First-principles data

When the Cr-Ni-Zn compound CrNi6Zn [P4/mmm, No. 123] is calculated with r2SCAN, the crystal density is 8.91 g/cc, the energy relative to competing phases is 2 meV/atom, the cohesive energy of the solid is 4.17 eV per atom and the total DOS at the Fermi energy is 0.90 per eV per atom.

We ran r2SCAN on the Mg-Zr-Ir compound Mg2ZrIr3 [P-3m1, No. 164] and found that its crystal density is 12.57 g/cc, its energy relative to competing phases is 12 meV/atom, its cohesive energy of the solid is 5.76 eV per atom and its total DOS at the Fermi energy is 0.31 per eV per atom.

We ran r2SCAN on neodymium iridium germanide (NdIr2Ge2) [P4/nmm, No. 129] and found that its crystal density is 12.25 g/cc, its energy relative to competing phases is -62 meV/atom and its total DOS at the Fermi energy is 0.49 per eV per atom.

When the Gd-In compound Gd3In [Pm-3m, No. 221] is calculated with r2SCAN, the crystal density is 8.33 g/cc, the energy relative to competing phases is -17 meV/atom, the cohesive energy of the solid is 3.99 eV per atom and the total DOS at the Fermi energy is 0.74 per eV per atom.

We ran r2SCAN on copper bismuth arsenide (CuBi2As) [P4/mmm, No. 123] and found that its crystal density is 9.43 g/cc, its energy relative to competing phases is 240 meV/atom, its cohesive energy of the solid is 2.61 eV per atom and its total DOS at the Fermi energy is 0.34 per eV per atom.

We ran r2SCAN+U on Li4Mn2Si3O10 [C2/c, No. 15] and found that its crystal density is 3.02 g/cc and its energy relative to competing phases is 18 meV/atom.

When cobalt palladium telluride (CoPd2Te2) [Ibam, No. 72] is calculated with r2SCAN, the crystal density is 9.54 g/cc, the energy relative to competing phases is 72 meV/atom, the cohesive energy of the solid is 3.72 eV per atom and the total DOS at the Fermi energy is 0.39 per eV per atom.

When Ge2SiSe6 [I-42d, No. 122] is calculated with r2SCAN+rVV10, the crystal density is 4.50 g/cc, the energy relative to competing phases is -1 meV/atom and the cohesive energy of the solid is 3.61 eV per atom.